Simulation summary

LiTaO3 (space group R-3c), at 12 GPa; AM05; conduction-band effective mass 0.64 m_e